Calculated properties

compound & system & functional & remark & T_low of the atomic layer deposition window, scanned from 50 to 400 °C [°C] \\
\hline
Ru(acac)3-based thermal ALD of ruthenium on ruthenium (10-15) with O₃ as the reactant gas & doses: 10 Pa for 2 s then 100 Pa for 10 s, with 5 s purges, acac: acetylacetonate & a mean-field microkinetic model on RPBE//rev-vdW-DF2 (worse than guessing on published processes) & this model missed its lab check; every site acts as a step edge in the model; the precursor already loosens a ligand as it lands; the model has no sink for the precursor's carbon, so any that stays limits growth; saturation is unsure, as dense layers rebuild the surface & 175 \\
thermal atomic layer deposition of rhodium on Rh(211) from (1,3-butadiene)(cyclopentadienyl)rhodium with NH₃ as the co-reactant & doses: 10 Pa for 2 s then 100 Pa for 10 s, with 5 s purges & a mean-field microkinetic model on r²SCAN+rVV10//rev-vdW-DF2 (worse than guessing on published processes) & this model missed its lab check; every site acts as a step edge in the model; the precursor already loosens a ligand as it lands; the model has no sink for the precursor's carbon, so any that stays limits growth; the slab's lower magnetic state isn't used & 400 \\
RuF₅/SiH₃N(CH₃)₂ thermal ALD process for RuSi on Ru/Si-terminated RuSi(110) (CsCl structure) & doses: 10 Pa for 2 s then 100 Pa for 10 s, with 5 s purges & a mean-field microkinetic model on RPBE//rev-vdW-DF2 (worse than guessing on published processes) & this model missed its lab check; some by-products' volatility is assumed; saturation is unsure, as dense layers rebuild the surface; a dose's limit may be the assumed depth at some temperatures & 225 \\
ABC-type thermal ALD of Ir on Ir(111) (A = Ir(CH₂CHCH₂)₃, B = O₃, C = H₂) & doses: 10 Pa for 2 s then 100 Pa for 10 s then 100 Pa for 10 s, with 5 s purges & a mean-field microkinetic model on rev-vdW-DF2 (worse than guessing on published processes) & this model missed its lab check; the precursor already loosens a ligand as it lands; the model has no sink for the precursor's carbon, so any that stays limits growth; the precursor may go on decomposing, so the real window may end far lower; the film may be impure & 125 \\
Mo-on-Mo(110) thermal ALD (MoH(C5H5)(CO)3 → O₂ → CH₃OH) & doses: 10 Pa for 2 s then 100 Pa for 10 s then 100 Pa for 10 s, with 5 s purges & a mean-field microkinetic model on rev-vdW-DF2 (worse than guessing on published processes) & this model missed its lab check; the model has no sink for the precursor's carbon, so any that stays limits growth; saturation is unsure, as dense layers rebuild the surface; rests on which adsorbates are assumed to crowd each other; the precursor may go on decomposing, so the real window may end far lower; the film may be impure & 150 \\